When tetragonal CdGa₁₁Sc₄ [P4/mmm, no. 123] (middle impurity pair) is calculated with DFT (PBEsol), the mean density of states in a window of roughly ±0.4 eV centred on E_F is 0.347 states/eV per atom and the defect pairing energy (negative when pairing is favourable) is 0.007 eV.
We ran HSE06 hybrid DFT on tetragonal Ni₃PtSi₂ [P4mm, no. 99] and found that its mean density of states in a window of roughly ±0.4 eV centred on E_F is 0.147 states/eV per atom.
We ran r2SCAN meta-GGA on trigonal S₄Se₄VW₃ [P3m1, no. 156] and found that its mean density of states in a window of roughly ±0.4 eV centred on E_F is 0.105 states/eV per atom, its spin polarisation of the electronic states near the Fermi level is -41.65 % and its maximum site-projected spin moment is 0.962 μB.
We ran r2SCAN meta-GGA on tetragonal Ba₃O₉Sn₂Ta [P4/mmm, no. 123] and found that its mean density of states in a window of roughly ±0.4 eV centred on E_F is 0.104 states/eV per atom.
When Ta substituting for V in Hf2VN3 [P-3m1] (1 in 4) is calculated with HSE06 hybrid DFT (remark: doubtful), the mean density of states in a window of roughly ±0.4 eV centred on E_F is 0.301 states/eV per atom.
When Mg substituting for In in Hf3Ti2In3 [P63/mcm] (16.7% Mg) is calculated with DFT (PBEsol), the mean density of states in a window of roughly ±0.4 eV centred on E_F is 1.168 states/eV per atom.
We ran HSE06 hybrid DFT on triclinic Hf₂N₇OTaZr₅ [P1, no. 1] (dopants on nearby sites) and found that its mean density of states in a window of roughly ±0.4 eV centred on E_F is 0.251 states/eV per atom.
We ran vdW-DF3-opt2 on a neutral Si-on-Ga antisite in hexagonal BaCaGa₂Si₂ [P6₃/mmc, no. 194] (calculated in a cell of 36 atoms) and found that its mean density of states in a window of roughly ±0.4 eV centred on E_F is 0.376 states/eV per atom.
We ran HISS on CsCl-type InLa and found that its mean density of states in a window of roughly ±0.4 eV centred on E_F is 0.406 states/eV per atom.
When a substitutional Ga impurity at the As site in tetragonal AsPd₅Pt [P4/mmm, no. 123] (1 out of 4) is calculated with DFT (PBEsol), the mean density of states in a window of roughly ±0.4 eV centred on E_F is 0.903 states/eV per atom.
When monoclinic Ag₂GaY₃ [C2/m, no. 12] is calculated with r2SCAN meta-GGA, the mean density of states in a window of roughly ±0.4 eV centred on E_F is 0.750 states/eV per atom, the G_VRH is 30.62 GPa, the Young's modulus (Voigt–Reuss–Hill average) is 80.44 GPa, the VRH Poisson's ratio is 0.314, the polycrystalline longitudinal sound velocity is 4.168 km s⁻¹ and the isotropic aggregate V_S is 2.172 km s⁻¹.
We ran HSE06 hybrid DFT on a substitutional Ag impurity at the Sc site in NiAs-type scandium monotelluride (1 out of 18) and found that its mean density of states in a window of roughly ±0.4 eV centred on E_F is 0.504 states/eV per atom.
We ran BEEF-vdW on orthorhombic Bi₃Ga₂Mg₃ [Fmmm, no. 69] (remark: doubtful) and found that its mean density of states in a window of roughly ±0.4 eV centred on E_F is 0.396 states/eV per atom.
We ran v2-sregTM on Ti3InN2 [P63/mmc] and found that its mean density of states in a window of roughly ±0.4 eV centred on E_F is 0.523 states/eV per atom.
When a substitutional In impurity at the Sn site (site 4 of 5) in monoclinic AuCu₆Sn₅ [Pm, no. 6] (1 out of 10) is calculated with r2SCAN meta-GGA, the mean density of states in a window of roughly ±0.4 eV centred on E_F is 0.349 states/eV per atom.
When Mn3Pt12Ga [P4/mmm] is calculated with HSE03, the mean density of states in a window of roughly ±0.4 eV centred on E_F is 0.546 states/eV per atom, the spin polarisation of the electronic states near the Fermi level is 8.88 % and the maximum site-projected spin moment is 4.364 μB.
When orthorhombic Al₅MoRu₆ [Immm, no. 71] is calculated with vdW-DF2, the mean density of states in a window of roughly ±0.4 eV centred on E_F is 0.528 states/eV per atom.
We ran HSE12s on a neutral Sc vacancy (6-fold site) in Sc8ZrN6 [R-3] (30-atom cell) and found that its mean density of states in a window of roughly ±0.4 eV centred on E_F is 0.289 states/eV per atom.
When a substitutional Bi impurity at the vanadium site (site 2 of 2) in monoclinic Mo₂S₃Se₅V₂ [Pm, no. 6] (1 out of 4) is calculated with BEEF-vdW, the mean density of states in a window of roughly ±0.4 eV centred on E_F is 0.499 states/eV per atom, the spin polarisation of the electronic states near the Fermi level is 3.71 % and the maximum site-projected spin moment is 0.774 μB.
We ran DFT-LDA on a substitutional Bi impurity at the Ir site in hexagonal Ca₅Ir₃O₁₂ [P-62m, no. 189] (1 out of 6) and found that its mean density of states in a window of roughly ±0.4 eV centred on E_F is 0.504 states/eV per atom.
We ran HSE12s on a neutral Ge-on-Sn antisite (next to 2 Ge and 2 Sn) in orthorhombic Ge₄SiSn₃ [Amm2, no. 38] (calculated in a cell of 32 atoms) and found that its mean density of states in a window of roughly ±0.4 eV centred on E_F is 0.042 states/eV per atom.
We ran DFT (PBEsol) on Sr substituting for Ba in Ba2Au [I4/mmm] (1 in 18) and found that its mean density of states in a window of roughly ±0.4 eV centred on E_F is 0.877 states/eV per atom.
When a neutral Ir vacancy in tetragonal CaGeIr₂Ti [I-4m2, no. 119] (calculated in a cell of 25 atoms) is calculated with DFT-LDA, the mean density of states in a window of roughly ±0.4 eV centred on E_F is 0.741 states/eV per atom.
When monoclinic Al₉Ca₂La [C2/m, no. 12] is calculated with optB88-vdW, the mean density of states in a window of roughly ±0.4 eV centred on E_F is 0.431 states/eV per atom.
When a substitutional Sb impurity at the Si site (site 3 of 3) in monoclinic Au₅Ca₄Si₃ [Cm, no. 8] (1 out of 9) is calculated with r2SCAN meta-GGA, the mean density of states in a window of roughly ±0.4 eV centred on E_F is 0.306 states/eV per atom.
When a substitutional Zr impurity at the Sn site in niggliite (PtSn) (1 out of 16) is calculated with r2SCAN+D3(BJ)-ATM, the mean density of states in a window of roughly ±0.4 eV centred on E_F is 0.338 states/eV per atom.
When B substituting for N (next to 6 W) in W2MoN3 [P-6m2] (1 in 12) is calculated with rVV10, the mean density of states in a window of roughly ±0.4 eV centred on E_F is 0.483 states/eV per atom.
We ran DFT-LDA on a substitutional Bi impurity at the Sb site in triclinic Ni₂SbSn₂ [P-1, no. 2] (1 out of 6) and found that its mean density of states in a window of roughly ±0.4 eV centred on E_F is 0.455 states/eV per atom.
We ran DFT (PBEsol) on Ti substituting for Ta (next to 2 Ir and 6 W) in Ta4W3Ir [Pmmm] (1 in 16) and found that its mean density of states in a window of roughly ±0.4 eV centred on E_F is 0.533 states/eV per atom.
When orthorhombic Ge₄Pd₃PtY₂ [C222, no. 21] is calculated with DFT (PBEsol), the mean density of states in a window of roughly ±0.4 eV centred on E_F is 0.497 states/eV per atom.
When a neutral Ta-on-Ni antisite in Ti2TaNi2Al5 [P4/mbm] (40-atom cell) is calculated with MS-B86bl, the mean density of states in a window of roughly ±0.4 eV centred on E_F is 0.598 states/eV per atom.
We ran DFT (PBEsol) on a neutral Ru-on-Zr antisite (11-fold site) in monoclinic RuSiZr [Cc, no. 9] (calculated in a cell of 36 atoms) (remark: doubtful: the average over energy may be far from the value at the Fermi level itself, and can even change the other way) and found that its mean density of states in a window of roughly ±0.4 eV centred on E_F is 0.459 states/eV per atom.